First-principles data

a-InGaZnO₄ model prepared by cooling at 3 K/ps, O atom (neighbours Zn at 2.05 Å (which has 5 O), In at 2.10 Å (5 O), Zn at 2.14 Å (6 O), In at 2.45 Å (5 O); 2.91 Å from the defect) at an O vacancy (charge +1; the missing O was bonded to 3 In; nearest metals In at 1.8 Å, In at 2.3 Å, In at 2.4 Å, Ga at 2.9 Å and Ga at 3.5 Å); LAK on r²SCAN geometries (remark: not checked against measurements; a learned potential made the glass; it may ionize in a larger cell; this form is never the stable one in HSE06); oxygen-17 isotropic hyperfine coupling (HFC): -93.0 MHz; ¹⁷O hyperfine principal value (smallest in magnitude): -79.0 MHz; ¹⁷O hyperfine principal value (intermediate in magnitude): -80.0 MHz; ¹⁷O hyperfine tensor eigenvalue of greatest magnitude: -120 MHz
amorphous oxide with a metal composition of In:Ga:Zn = 2:1:1, O atom (neighbours Zn at 2.02 Å (which has 4 O), In at 2.08 Å (4 O), In at 2.11 Å (4 O), In at 2.25 Å (6 O); 2.39 Å from the defect) at an O vacancy (charge +1; the missing O was bonded to 3 In and 1 Zn; nearest metals In at 1.4 Å, In at 2.5 Å, In at 2.6 Å, Zn at 2.6 Å and Zn at 3.6 Å); r²SCAN (remark: not checked against measurements; a learned potential made the glass; it may ionize in a larger cell; this form is never the stable one in HSE06); oxygen-17 isotropic hyperfine coupling (HFC): -93.0 MHz; ¹⁷O hyperfine principal value (smallest in magnitude): -84.0 MHz; ¹⁷O hyperfine principal value (intermediate in magnitude): -84.0 MHz; ¹⁷O hyperfine tensor eigenvalue of greatest magnitude: -112 MHz
amorphous oxide with a metal composition of In:Ga:Zn = 1:1:2, O atom (neighbours Ga at 1.89 Å (which has 4 O), Zn at 2.07 Å (5 O), In at 2.21 Å (6 O), In at 2.34 Å (4 O); 3.55 Å from the defect) at an O vacancy holding one H (charge 0; as H on metal; the missing O was bonded to 1 In and 3 Zn; nearest metals Zn at 1.7 Å, In at 1.9 Å, Zn at 2.1 Å, Zn at 2.6 Å and Zn at 3.5 Å); r²SCAN (remark: not checked against measurements; a learned potential made the glass; it may ionize in a larger cell; this form is never the stable one in HSE06); oxygen-17 isotropic hyperfine coupling (HFC): -81.0 MHz; ¹⁷O hyperfine principal value (smallest in magnitude): -71.0 MHz; ¹⁷O hyperfine principal value (intermediate in magnitude): -71.0 MHz; ¹⁷O hyperfine tensor eigenvalue of greatest magnitude: -100 MHz
amorphous oxide with a metal composition of In:Ga:Zn = 3:1:1, O atom (neighbours Zn at 2.01 Å (which has 4 O), In at 2.15 Å (5 O), Zn at 2.22 Å (4 O), In at 2.22 Å (4 O); 3.47 Å from the defect) at an O vacancy (charge +1; the missing O was bonded to 4 In; nearest metals In at 2.1 Å, In at 2.2 Å, In at 2.5 Å, In at 2.6 Å and In at 3.6 Å); r²SCAN (remark: not checked against measurements; a learned potential made the glass; the structure isn't a minimum in HSE06; this form is never the stable one in HSE06); oxygen-17 isotropic hyperfine coupling (HFC): -78.0 MHz; ¹⁷O hyperfine principal value (smallest in magnitude): -60.0 MHz; ¹⁷O hyperfine principal value (intermediate in magnitude): -60.0 MHz; ¹⁷O hyperfine tensor eigenvalue of greatest magnitude: -113 MHz
amorphous In-Zn oxide (In:Zn = 1:1), O atom (neighbours Zn at 1.99 Å (which has 4 O), Zn at 2.02 Å (4 O), Zn at 2.07 Å (4 O), In at 2.11 Å (5 O); 2.87 Å from the defect) at an O vacancy (charge +1; the missing O was bonded to 4 In; nearest metals In at 1.9 Å, In at 2.2 Å, In at 2.7 Å, In at 2.7 Å and Zn at 3.1 Å); r²SCAN (remark: not checked against measurements; a learned potential made the glass; it may ionize in a larger cell; this form is never the stable one in HSE06); oxygen-17 isotropic hyperfine coupling (HFC): -61.2 MHz; ¹⁷O hyperfine principal value (smallest in magnitude): -50.6 MHz; ¹⁷O hyperfine principal value (intermediate in magnitude): -50.8 MHz; ¹⁷O hyperfine tensor eigenvalue of greatest magnitude: -82.1 MHz
a-GaZnO (Ga:Zn = 1:2), O atom (neighbours Zn at 1.89 Å (which has 3 O), Zn at 2.00 Å (4 O), Zn at 2.05 Å (5 O), Zn at 2.08 Å (5 O); 2.73 Å from the defect) at an O vacancy (charge +1; the missing O was bonded to 1 Ga and 3 Zn; nearest metals Zn at 1.6 Å, Zn at 1.9 Å, Zn at 2.2 Å, Ga at 3.2 Å and Zn at 3.2 Å); r²SCAN (remark: not checked against measurements; a learned potential made the glass; this form is never the stable one in HSE06); oxygen-17 isotropic hyperfine coupling (HFC): -57.8 MHz; ¹⁷O hyperfine principal value (smallest in magnitude): -44.5 MHz; ¹⁷O hyperfine principal value (intermediate in magnitude): -44.7 MHz; ¹⁷O hyperfine tensor eigenvalue of greatest magnitude: -84.3 MHz
a-InZnO (In:Zn = 2:1), O atom (neighbours In at 2.13 Å (which has 4 O), In at 2.14 Å (5 O), In at 2.20 Å (6 O), In at 2.23 Å (6 O); 3.53 Å from the defect) at an O vacancy holding one H (charge 0; as H on metal; the missing O was bonded to 2 In and 1 Zn; nearest metals In at 2.0 Å, In at 2.0 Å, Zn at 3.0 Å, Zn at 3.3 Å and In at 3.7 Å); HSE06 on r²SCAN geometries (remark: not checked against measurements; a learned potential made the glass; it may ionize in a larger cell; this form is never the stable one in HSE06); oxygen-17 isotropic hyperfine coupling (HFC): -45.1 MHz; ¹⁷O hyperfine principal value (smallest in magnitude): -34.7 MHz; ¹⁷O hyperfine principal value (intermediate in magnitude): -34.9 MHz; ¹⁷O hyperfine tensor eigenvalue of greatest magnitude: -65.6 MHz
amorphous In-Ga-Zn oxide (In:Ga:Zn = 5:1:3), O atom (neighbours In at 2.10 Å (which has 4 O), In at 2.10 Å (5 O), Zn at 2.12 Å (4 O), In at 2.18 Å (5 O); 2.77 Å from the defect) at an O vacancy (charge +1; the missing O was bonded to 4 In; nearest metals In at 1.9 Å, In at 2.1 Å, In at 2.1 Å, In at 2.5 Å and Zn at 3.2 Å); HSE06 on r²SCAN geometries (remark: not checked against measurements; a learned potential made the glass; the structure isn't a minimum in HSE06; it may ionize in a larger cell; this form is never the stable one in HSE06); oxygen-17 isotropic hyperfine coupling (HFC): -68.6 MHz; ¹⁷O hyperfine principal value (smallest in magnitude): -58.1 MHz; ¹⁷O hyperfine principal value (intermediate in magnitude): -59.0 MHz; ¹⁷O hyperfine tensor eigenvalue of greatest magnitude: -88.8 MHz
a-GaZnO (Ga:Zn = 1:1), O atom (neighbours Ga at 1.86 Å (which has 4 O), Ga at 1.91 Å (3 O), Ga at 1.92 Å (4 O); 3.04 Å from the defect) at an O vacancy (charge +1; the missing O was bonded to 1 Ga and 3 Zn; nearest metals Ga at 1.8 Å, Zn at 2.1 Å, Zn at 2.7 Å, Ga at 2.8 Å and Zn at 3.1 Å); HSE06 on r²SCAN geometries (remark: not checked against measurements; a learned potential made the glass; this form is never the stable one in HSE06); oxygen-17 isotropic hyperfine coupling (HFC): -70.9 MHz; ¹⁷O hyperfine principal value (smallest in magnitude): -62.7 MHz; ¹⁷O hyperfine principal value (intermediate in magnitude): -63.1 MHz; ¹⁷O hyperfine tensor eigenvalue of greatest magnitude: -86.9 MHz
a-GaZnO (Ga:Zn = 1:5), O atom (neighbours Ga at 1.85 Å (which has 4 O), Ga at 1.89 Å (4 O), Ga at 1.97 Å (3 O); 3.5 Å from the defect) at an O vacancy holding one H (charge 0; as H on metal; the missing O was bonded to 1 Ga and 3 Zn; nearest metals Ga at 1.6 Å, Zn at 2.0 Å, Zn at 2.1 Å, Zn at 2.8 Å and Ga at 3.2 Å); LAK on r²SCAN geometries (remark: not checked against measurements; a learned potential made the glass; this form is never the stable one in HSE06); oxygen-17 isotropic hyperfine coupling (HFC): -57.0 MHz; ¹⁷O hyperfine principal value (smallest in magnitude): -49.9 MHz; ¹⁷O hyperfine principal value (intermediate in magnitude): -50.0 MHz; ¹⁷O hyperfine tensor eigenvalue of greatest magnitude: -71.1 MHz
amorphous oxide with a metal composition of In:Ga:Zn = 5:1:6, O atom (neighbours Ga at 1.86 Å (which has 3 O), Zn at 1.88 Å (3 O), Zn at 2.01 Å (4 O), In at 2.60 Å (6 O); 2.75 Å from the defect) at an O vacancy (charge +1; the missing O was bonded to 1 In, 1 Ga and 1 Zn; nearest metals Zn at 1.7 Å, Ga at 1.9 Å, In at 2.7 Å, Zn at 3.3 Å and Zn at 3.3 Å); LAK on r²SCAN geometries (remark: not checked against measurements; a learned potential made the glass; it may ionize in a larger cell; this form is never the stable one in HSE06); oxygen-17 isotropic hyperfine coupling (HFC): -40.2 MHz; ¹⁷O hyperfine principal value (smallest in magnitude): -30.1 MHz; ¹⁷O hyperfine principal value (intermediate in magnitude): -30.6 MHz; ¹⁷O hyperfine tensor eigenvalue of greatest magnitude: -59.8 MHz
amorphous oxide with a metal composition of In:Ga:Zn = 1:2:1, O atom (neighbours Ga at 1.92 Å (which has 4 O), Ga at 1.94 Å (4 O), In at 2.34 Å (5 O), In at 2.39 Å (6 O); 3.1 Å from the defect) at an O vacancy (charge +1; the missing O was bonded to 1 In, 1 Ga and 1 Zn; nearest metals Ga at 2.0 Å, Zn at 2.0 Å, In at 2.9 Å, Ga at 3.1 Å and Ga at 3.2 Å); HSE06 on r²SCAN geometries (remark: not checked against measurements; a learned potential made the glass; this form is never the stable one in HSE06); oxygen-17 isotropic hyperfine coupling (HFC): -27.6 MHz; ¹⁷O hyperfine principal value (smallest in magnitude): -18.5 MHz; ¹⁷O hyperfine principal value (intermediate in magnitude): -18.8 MHz; ¹⁷O hyperfine tensor eigenvalue of greatest magnitude: -45.5 MHz